At the DFT (PBEsol) level, rhombohedral LaCoH6 (R-3m) shows a calculated band gap of 1.53 eV. According to DFT (r2SCAN), tetragonal CuGa3P2Se2 (P-4m2) has a density of 4.865 g/cm³, a mean distance to the nearest neighbour of 2.374 Å, a lattice constant a of 3.886 Å, a lattice constant c of 11.14 Å and a mean distance from the Ga site to its 4 nearest neighbours of 2.390 Å. At the BEEF-vdW level, rhombohedral NaAlSe2 (R-3m) shows a bulk modulus of 48 GPa. At the DFT (r2SCAN) level, trigonal Ca2OsO6 (P-3) (remark: doubtful) shows a hole mass (harmonic mean over directions) of 2.360 m_e. According to MACE-MPA-0 (machine-learned potential), cubic Co2GaGe (Fm-3m) (+1.5% biaxial strain in the (001) plane) has a volume of 12.0 Å³ per atom. According to DFT (PBEsol), rhombohedral Ba3Mg3Sb2AsH3 (R3) has a formation energy of -0.80 eV per atom. At the r2SCAN+D3(BJ) level, Ga3P2As (P3m1) (-3% biaxial strain in the (0001) plane) shows a calculated band gap of 1.31 eV. According to optB86b-vdW, In2Ga4AsP3Sb2 (C2) (remark: doubtful: it includes the strain energy of another functional's geometry) has a formation energy of -0.18 eV per atom. At the hybrid DFT (HSE06) level, tetragonal Ba2IrO4 (I4/mmm) (-1% uniaxial strain along [110]) shows a lowest optical phonon at the zone centre (negative if imaginary) of 92.75 cm⁻¹. At the B1WC level, Cs2Cd2SPo2 (C2/m) (+3% uniaxial strain along [001], other dimensions held) shows a calculated smallest direct gap of 1.741 eV. At the DFT (PBEsol) level, AgCuAu2 (Pmm2) shows a resistivity at 300 K of 3.7 μΩ cm. According to SevenNet-0+D3(BJ) (machine-learned potential), 2H-GaS (+2% uniaxial strain along [11-20]) has an energy relative to the unstrained cell of 1.789 meV/atom and a uniaxial stress, positive in tension of 1.354 GPa.